DFT results

When a Ga atom (bonded to 5 O at 1.86 to 2.04 Å) (the higher in coupling of 2 such) in amorphous gallium-zinc oxide (5:1 Ga:Zn) (defect-free, quenched sample 8) is calculated with LAK on r²SCAN geometries (remark: such values missed their lab check; a learned potential made the glass), the quadrupole coupling C_Q of ⁷¹Ga is 12.1 MHz.
We ran harmonic transition-state theory on rev-vdW-DF2 on the reaction AlCpI* → AlI* + (Cp)* on Al/Cu-terminated η2-CuAl(001) (axes b < c < a) (remark: this method missed its lab check on barriers; the saddle has no imaginary mode on a rigid slab) and found that its log10 of the backward rate constant in s⁻¹ (300 °C, per site at unit coverages) is 6.8.
We ran transition-state theory on r²SCAN+rVV10 on a lone aluminum adatom on monolayer MoSe2 (remark: this method missed its lab check on barriers) and found that its rate per path of hopping in the easiest direction (25 °C) is 6.9e+08 s⁻¹, its rate per path of hopping in the easiest direction (100 °C) is 4.3e+09 s⁻¹, its rate per path of hopping in the easiest direction (250 °C) is 3.5e+10 s⁻¹ and its rate per path of hopping in the easiest direction (400 °C) is 1.1e+11 s⁻¹.
We ran rev-vdW-DF2 on the band of the N-H stretch of hydrogen-bonded NH2 bonded to Hf and Si (one mode per cell) at the reacting site after the step N-H* + HfI4 → N-HfI3* + HI on NH2/NH-terminated β-Si3N4(0001) (6.0 NH2 nm⁻², 6.0 NH nm⁻²) (1.5 nm² cell) (remark: such values missed their lab check in r2SCAN+rVV10; the product may have lower forms) and found that its harmonic wavenumber is 3087 cm-1.
When the reaction of Sn(CH3O)(CH3)3 with CH3OH to form Sn(CH3O)2(CH3)2 and CH4 in the gas phase is calculated with ωB97X-D3(BJ), the Sn-C distance (reacting bond in the first reactant) is 2.13 Å, the Sn-C Mayer bond order (reacting bond in the first reactant) is 1.03, the Hirshfeld charge on the Sn in the first reactant is 0.59 e, the H-O distance (reacting bond in the second reactant) is 0.96 Å and the H-O Mayer bond order (reacting bond in the second reactant) is 0.98.
When the gas-phase protolysis MoO2(acac)2 + CH3CH(CH3)OH → MoO2(CH3CH(CH3)O)(acac) + Hacac (Hacac: acetylacetone (enol), acac: acetylacetonate) is calculated with PW6B95-D3(BJ)//ωB97X-D3(BJ) (remark: the same calculation in ωB97M-V missed its lab check on transition metals' reaction enthalpies), the reaction enthalpy at 298 K is 20.4 kJ/mol.
When lanthanum on the zirconium site next to scandium on the hafnium site in HZO (Pc) (polar orthorhombic phase, Hf and Zr in alternate (001) planes, charge 0) is calculated with r²SCAN, the Bader charge of O (one atom 3.0 Å from the defect's centre) is -1.33 e, the Bader charge of O (one atom 3.2 Å from the defect's centre) is -1.34 e, the Bader charge of Zr (one atom 3.4 Å from the defect's centre) is 2.65 e, the Bader charge of O (mean over 2 atoms 3.6 Å from the defect's centre) is -1.32 e, the Bader charge of O (one atom 3.7 Å from the defect's centre) is -1.34 e and the Bader charge of O (one atom 3.8 Å from the defect's centre) is -1.35 e.
When the V_O+H complex in a-SnZnO with Sn:Zn = 1:1 (mean over sites) is calculated with HISS (remark: a learned potential made the glass; not checked against measurements; in r2SCAN it would probably ionise first at some sites), the lowest single-hop barrier (charge +1, from H on metal to a hydroxyl) is 1.14 eV.
When CH3C(C)C(C)CH3 adsorbed on Ru/Si-terminated CsCl-type RuSi(110) precovered with 14.4 Si per nm² (0.97 nm² cell) is calculated with rev-vdW-DF2 (remark: this method missed its lab check on clean surfaces; the surface itself rearranges; the layer rearranges into a higher form than its reference, and a lower one may exist), the formation energy (against CH4(g) and H2(g)) is 5.90 eV and the change in adsorption energy from the clean surface (positive if weaker) is -0.24 eV.
When the reaction Rh(acac)(CO)2(g) → Rh(s) + CH2C(OH)CHCO(g) + 1/2 C2H2(g) + 2 CO(g) + H2(g) (acac: acetylacetonate) is calculated with ωB97M-V with measured sublimation enthalpies (remark: this method missed its lab check), the reaction enthalpy at 298 K is 3.61 eV.
When solid Pb(C12H20P)2 (C12H20P has SMILES CC(C)(C)c1ccc(C(C)(C)C)[p-]1) (molecular crystal, space group P21/c, 8 formula units per primitive cell, an ordered model of a disordered crystal) is calculated with rev-vdW-DF2, the density is 1.550 g/cm³ and the lattice constant along the unique axis is 19.981 Å.
When interstitial As in 4H-SiC (P63mc) (4H polytype, charge +5, no free-carrier scattering, averaged over directions) is calculated with r²SCAN + T-matrix and Boltzmann transport (remark: this method missed its lab check on dopants that give free carriers; the defect's scattering is probably a little low), the threshold defect concentration (lowering the lattice thermal conductivity at 300 K by 10%) is 3.1e+18 cm⁻³ and the threshold defect concentration (lowering the lattice thermal conductivity at 300 K by 50%) is 4.9e+19 cm⁻³.
We ran r²SCAN+rVV10 on the etch step *Al + *NH2 + HCl(g) + H2O(g) → *Al-Cl + H2O(g) + NH3(g) (HCl turning NH2 into NH3, with H2O as the proton's relay) on AlN(10-10) with all top-layer Al and N atoms singly terminated by NH2 and H, respectively (0.93 nm² cell) (remark: the saddle covers only a later part of the step) and found that its change in the cell's outward dipole (at the transition state, from the surface before the step) is -0.23 e Å.
We ran HSE06-D3(BJ)//r²SCAN+rVV10 on the reaction O-H* + O-AlBr2* → (O)2AlBr* + HBr (later ligand exchange; following O-H* + AlBr3 → O-AlBr2* + HBr; the grafted Al is bonded to one O and two OH of the surface) on hydroxylated α-Al2O3(0001) with 15.3 bridging OH/nm² (1.37 nm² cell) (remark: not checked against measurements) and found that its reaction energy (to the separated products) is 0.87 eV, its reaction energy (to the adsorbed products, before desorption) is 0.39 eV and its desorption energy of the gaseous product is 0.48 eV.
We ran LAK on r²SCAN geometries on an O atom (bonded to 1 In and 2 Ga; 3.37 Å from the defect) at an O vacancy holding two H (charge 0; as two H on metals; the missing O was bonded to 1 In, 1 Ga and 2 Zn; nearest metals Zn at 1.9 Å, Zn at 2.0 Å, In at 2.2 Å, Ga at 2.3 Å and Ga at 3.6 Å) in amorphous 1:4:1 indium-gallium-zinc oxide (remark: such values missed their lab check; a learned potential made the glass; includes a lasting rearrangement of the glass) and found that its quadrupole coupling C_Q of ¹⁷O is 4.99 MHz.
When P vacancy point defect near the junction of InP(001) and In0.5Ga0.5As lattice-coherent with it in the plane (2.3 Å into the InP from interface 1, at a site bonded to 4 In) is calculated with HSE (remark: one site in one model; one charge is only metastable; this method missed its lab check; includes rebonding), the mass-weighted displacement ΔQ between the charge states (+3/+1) is 18.2 amu^½ Å.
When the reaction Mo((CH3)3CN)2Cl2* → Mo((CH3)3CN)2Cl* + Cl* on Mo(110) precovered with 9.1 NH per nm² (1.75 nm² cell) is calculated with harmonic transition-state theory on rev-vdW-DF2 (remark: this method missed its lab check on clean surfaces' barriers; the layer rearranges into a higher form than its reference, and a lower one may exist; the layer has a lower arrangement that the search missed; the barrier may be far too high, as the path may not begin at the reactant's lowest pose; no saddle was found on the path; may be too fast, as any rise to the separated fragments isn't counted), the log10 of the forward rate constant in s⁻¹ (200 °C) is 10.5, the log10 of the forward rate constant in s⁻¹ (300 °C) is 11.1 and the log10 of the forward rate constant in s⁻¹ (400 °C) is 11.6.
When an isolated Ti adatom on Al(111) under 3% biaxial compressive strain is calculated with RPBE (remark: the same calculation in r2SCAN+rVV10 missed its lab check on metal adatoms; functionals disagree on its spin), the adsorption energy from the free atom (negative if bound) is -2.982 eV.
When an Au adatom on Ag(110) is calculated with r²SCAN+rVV10 (remark: this method missed its lab check on metal adatoms), the adsorption energy from the free atom (negative if bound) is -3.724 eV.
We ran r²SCAN with half a core hole on an O atom (neighbours Zn at 1.90 Å (which has 4 O), In at 2.04 Å (6 O), In at 2.08 Å (5 O)) in amorphous 2:1:2 indium-gallium-zinc oxide (defect-free, quenched sample 5, 1 eV broadening, energy scale calibrated to ZnO's measured peak) (remark: not checked against measurements; a learned potential made the glass) and found that its peak cross-section of the O K-edge absorption (1st of 4 peaks) is 1.00 Mb, its peak cross-section of the O K-edge absorption (2nd of 4 peaks) is 0.97 Mb, its peak cross-section of the O K-edge absorption (3rd of 4 peaks) is 0.88 Mb and its peak cross-section of the O K-edge absorption (4th of 4 peaks) is 0.38 Mb.
When Sb impurity in cubic ruthenium aluminide (Pm-3m) (rich limits set by the pure elements or spontaneous vacancies, ignoring other compounds) is calculated with RPBE on r²SCAN geometries (remark: the same calculation in r2SCAN missed its lab check; may not be converged with the cell's size; this route is in doubt), the equilibrium activation energy of diffusion by Ru vacancies, from its most stable site (Ru-rich) is 5.49 eV and the equilibrium activation energy of diffusion by Ru vacancies, from its most stable site (Al-rich) is 2.40 eV.
We ran HSE06 on r²SCAN geometries on Ca on Ga's site at the threading edge (a-type) dislocation in GaN (P63mc) (Burgers vector 1/3⟨11-20⟩, line along [0001], glide plane (1-100), core structure: 8 ring, one defect per 10.4 Å of line) (remark: not checked against measurements) and found that its most stable charge state (at the core, Fermi level at mid-gap) is -1 e, its most stable charge state (in the bulk, Fermi level at mid-gap) is -1 e, its transition level above the bulk valence band (0/-1, at the core) is 1.13 eV, its transition level above the bulk valence band (+1/0, in the bulk) is 0.03 eV and its transition level above the bulk valence band (0/-1, in the bulk) is 0.25 eV.
When the band of the symmetric C-H stretch of CH3 bonded to N (2 modes per cell) at the reacting site after the step O-HfCl3* + Me2NNH2 → O-HfCl2(NHNMe2)* + HCl (earlier: HfCl4 binds at O-H and loses Cl as HCl) on α-cristobalite SiO2(101) with 4.9 single silanols per nm² (1.6 nm² cell) is calculated with GGA-PBEsol (remark: the product may have lower forms), the mean length of the stretching bonds is 1.107 Å.
We ran r²SCAN+rVV10 on the band of the O-H stretch of hydrogen-bonded OH bonded to Hf and In (one mode per cell) at the reacting site before the step O-H* + O-HfCl3* → (O)2HfCl2* + HCl (earlier: HfCl4 binds at O-H and loses Cl as HCl) on amorphous InGaZnO4 with 6.9 OH per nm² (1.2 nm² cell) (remark: not checked against measurements; one small patch, and a learned potential made the glass) and found that its infrared intensity (per cell, field normal to the surface) is 260 km/mol.
When Co(CH2CHCH2)(ads) → Co(ads) + CH2CHCH2(ads) on CoSi2(110) with mixed Co/Si termination is calculated with rev-vdW-DF2 (remark: this method puts whole depositions too far uphill), the reaction energy (each species adsorbed separately) is -0.41 eV.
When the reaction Ru(CH2CHCHCH2)(PhEt)* → Ru(CH2CHCHCH)(PhEt)* + H* on Ru(0001) precovered with 7.5 H per nm² (1.59 nm² cell, PhEt: ethylbenzene) is calculated with harmonic transition-state theory on rev-vdW-DF2 (remark: this method missed its lab check on clean surfaces' barriers; a bond is so stretched that an adsorbate may be little more than its pieces; the barrier may be far too high, as the path may not begin at the reactant's lowest pose; may be too fast, as any rise to the separated fragments isn't counted), the log10 of the forward rate constant in s⁻¹ (200 °C) is 5.6, the log10 of the forward rate constant in s⁻¹ (300 °C) is 6.8 and the log10 of the forward rate constant in s⁻¹ (400 °C) is 7.6.
When gaseous dmae⁺ (singlet, rearranged, cation of: 2-dimethylaminoethoxyl radical) is calculated with ωB97X-D3(BJ), the shortest C-N distance is 1.494 Å and the shortest C-O distance is 1.204 Å.
We ran r²SCAN+rVV10 on one Ne atom in a-Sc2O3 (at one cell's lowest site, centred 2.47 Å from the nearest atom of the undisturbed glass, closest contact Ne to O 2.54 Å, at rest) (remark: a learned potential made the glass) and found that its Bader charge of Ne is -0.06 e, its largest displacement of an atom of the glass is 0.09 Å and its strain energy of the glass is 0.05 eV.
When a molybdenum interstitial defect in zinc-blende gallium arsenide (F-43m) (in its lowest form at each charge) is calculated with DD-r²SCAN, the relaxation volume (charge +2, Fermi level at the valence band top) is 13.4 Å³, the relaxation volume (charge +2, Fermi level at the conduction band bottom) is 49.9 Å³, the slope of the formation energy with tensile biaxial strain in the (001) plane (charge +2, Fermi level at the valence band top) is -71 meV/%, the slope of the formation energy with tensile strain under uniaxial stress along [110] (charge +2, Fermi level at the valence band top, minimum over orientations) is -40 meV/% and the slope of the formation energy with tensile strain under uniaxial stress along [110] (charge +2, Fermi level at the valence band top, maximum over orientations) is -30 meV/%.
We ran TASK on r²SCAN geometries on GaP (F-43m) with Se on 3.12% of the P sites (7.7×10²⁰ cm⁻³) (periodic array of neutral dopants, at the undoped r2SCAN lattice, no spin-orbit coupling) (remark: not checked against measurements) and found that its number of free electrons per dopant is 1.
We ran GGA-PBEsol on the band of the C-C stretch of CH3 bonded to C (mixed with the C-C stretch of CH2 bonded to C and Si; one mode per cell) at the reacting site after the step Si-H* + Si(nPr)Cl3 → Si-Si(nPr)Cl2* + HCl on Si(100)-(2×1), with one H on each dimer atom (1.2 nm² cell) (remark: the product may have lower forms) and found that its mean length of the stretching bonds is 1.521 Å.
We ran PW6B95-D3(BJ)//ωB97X-D3(BJ) on the product complex of the gas-phase protolysis Nb((CH3)3CN)(N(CH3)2)3 + H2O2 → Nb((CH3)3CN)(N(CH3)2)2(OOH) + HN(CH3)2 (singlet) (remark: not checked against measurements) and found that its enthalpy at 298 K relative to the separated reactants is -121.8 kJ/mol.